{"formula": "LuIrBr", "sg": "P-3m1, trigonal", "xc": "r2SCAN+rVV10", "bulk modulus [GPa]": 50}
{"formula": "Hf4CN", "sg": "I41md, tetragonal", "xc": "PBEsol", "bulk modulus [GPa]": 195}
{"formula": "Sc2CoZn", "sg": "Fm-3m", "xc": "r2SCAN", "bulk modulus [GPa]": 88}
{"formula": "K2SiN2", "sg": "Ibam, orthorhombic", "xc": "r2SCAN", "bulk modulus [GPa]": 47}
{"formula": "layered perovskite K2MgF4", "xc": "r2SCAN", "bulk modulus [GPa]": 53}
{"formula": "InAl7Si16O40(O2)4", "sg": "P1", "xc": "r2SCAN+rVV10", "bulk modulus [GPa]": 61}
{"formula": "Y2Cu2Pb", "sg": "Cmmm, orthorhombic", "xc": "r2SCAN", "bulk modulus [GPa]": 73}
{"formula": "WRh7", "sg": "Fm-3m", "xc": "r2SCAN", "bulk modulus [GPa]": 296}
{"formula": "Zr3Pt3Sb4", "sg": "I-43d, cubic", "xc": "r2SCAN+rVV10", "bulk modulus [GPa]": 141}
{"formula": "ZnFeGe2O6", "sg": "C2/c, monoclinic", "xc": "r2SCAN+U", "bulk modulus [GPa]": 112}
{"formula": "CaMn3(P2O7)2", "sg": "P21/c, monoclinic", "xc": "r2SCAN", "bulk modulus [GPa]": 92}
{"formula": "BaSiSe3", "sg": "C2/m", "xc": "r2SCAN+rVV10", "bulk modulus [GPa]": 32}